compound  symmetry  case  theory  formation enthalpy [eV/atom]
LiMgAlP₂  F-43m  -  r2SCANh  -0.8
W₂O₅I₂  Fmm2  -  r2SCANh  -1.7
V₂MoS₆  P6₃/mmc  -  r2SCAN+rVV10  -1.0
RbK₂LiGe₂Si₂  Pmmn  -  r²SCAN  -0.2
Mg₃Sc₂N₄  P-3m1  -  r²SCAN  -1.2
Y3Ni6N  Pm-3m  -  r²SCAN  -0.3
NiCr₂GeO₆  R3  -  r2SCAN+U  -2.0
TaNiB  Cmcm  -  revTPSS  -0.7
Tl₂Re₃Cl₁₈  P1  -  r2SCAN+rVV10  -0.9
Zn₂WO₄  R3m  spin-paired calculation  r²SCAN  -1.8
GeAsSe  P-3m1  -  r2SCAN+D4  -0.1
Ti₂V₂C₇S₈  P3  -  r²SCAN  -0.8
Ca4Y2Mn3Al9  P-3m1  -  r²SCAN  -0.4
BaBiCuF₇  P-1  -  r²SCAN  -2.8
FeIr  Pm-3m  -  r²SCAN  -0.2
ZrOSe₂  P2₁/m  spin-paired calculation  r2SCAN+rVV10  -1.8
Ti₂IrO₆  P2₁/c  -  SCAN  -2.5
In₂SnO₅  P-1  -  r2SCAN+rVV10  -1.9
LiGdHfO₄  Pnma  -  r2SCAN+rVV10  -3.5
RuIr2O7  P21/c  -  r2SCAN+rVV10  -0.9
Sr5C2Te  P2/c  -  r²SCAN  -0.5
MgTi₃C₂N₂  R-3m  -  r²SCAN  -1.3
Zr₃S  Cm  -  r²SCAN  -0.8
Y₂NiSiO₆  P2₁  -  HSE06  -3.0